crystal	symmetry	case	method	formation enthalpy [eV]
Sr2Ag3AlSn4	P-4m2	neutral Sn vacancy (site 3 of 3), 30-atom cell, from the pure elements	GGA-PBEsol	1.61